Simulation summary

Within r2SCAN, RuIn3 (space group P42/mnm) (-2.4% uniaxial strain along [100]) is found to have an E(ε) − E(0) of 5.045 meV/atom and a uniaxial stress (tension positive) of -2.939 GPa.

Within PET-MAD-S 1.6 (machine-learned potential), ZrTiIr (space group Imma) (-1% biaxial strain in the (001) plane) is found to have an E(ε) − E(0) of 1.948 meV/atom and an average in-plane stress (tensile positive) of -1.710 GPa.

Within GAM, Hg3SSe2 (space group P3m1) (+2% uniaxial strain along [0001], other dimensions held) is found to have an E(ε) − E(0) of 2.087 meV/atom and a uniaxial stress (tension positive) of 1.228 GPa.

Within PBEsol, GaBPAs (space group R3m) (+1.2% biaxial strain in the (0001) plane) is found to have an E(ε) − E(0) of 3.158 meV/atom and an average in-plane stress (tensile positive) of 2.710 GPa.

Within r2SCAN+SOC, RhNi2Cu2Al5 (space group P4mm) (+0.5% biaxial strain in the (001) plane) (remark: doubtful) is found to have an E(ε) − E(0) of 0.359 meV/atom.

Within CHGNet 0.3.0 (machine-learned potential), CoRu5Sn6 (space group C2/m) (-1.2% biaxial strain in the (001) plane) is found to have an E(ε) − E(0) of 1.720 meV/atom and an average in-plane stress (tensile positive) of -1.150 GPa.

CsHBr2 (space group I4/mcm) (+1.5% shear strain between [110] and [001]) was studied in PBEsol, where its E(ε) − E(0) equals 0.116 meV/atom and its shear stress τ equals 0.076 GPa.

Within SevenNet-0+D3(BJ) (machine-learned potential), W2MoSe4Te2 (space group P3m1) (-0.75% biaxial strain in the (0001) plane) is found to have an E(ε) − E(0) of 1.524 meV/atom and an average in-plane stress (tensile positive) of -1.506 GPa.

Within GAM, In2Ga3As2Sb3 (space group R3m) (+1.6% biaxial strain in the (0001) plane) is found to have an E(ε) − E(0) of 3.884 meV/atom and an average in-plane stress (tensile positive) of 1.309 GPa.

ordered In0.8Al0.2N (space group Cm) (-1.5% biaxial strain in the (001) plane) was studied in PET-OMat-S+D3(BJ) (machine-learned potential), where its E(ε) − E(0) equals 4.214 meV/atom and its average in-plane stress (tensile positive) equals -3.133 GPa.

Within MACE-MPA-0+D3(BJ) (machine-learned potential), C16H10ZnN4S4 (space group C2) (+2% biaxial strain in the (010) plane) is found to have an E(ε) − E(0) of 0.518 meV/atom and an average in-plane stress (tensile positive) of 0.298 GPa.

Within GFN1-xTB (tight binding), GaIn3AlN5 (space group R3m) (-2.25% uniaxial strain along [11-20]) is found to have an E(ε) − E(0) of 2.477 meV/atom and a uniaxial stress (tension positive) of -2.197 GPa.